DFT results

formula; symmetry; functional; calculated least direct gap with spin-orbit coupling [eV]; measured
RbNa6SbO6; R-3m; r2SCAN; 2.51; -
chalcopyrite-ordered GaSb0.5As0.5; -; r2SCAN+rVV10; 0.54; GaSb0.5As0.5 (alloy, F-43m): band gap 0.81 eV
RaSi2O2N2; Pbcn; r2SCAN; 4.01; -
Rb2Ba6Sb5HO; I4/mcm; r2SCAN+rVV10; 1.16; -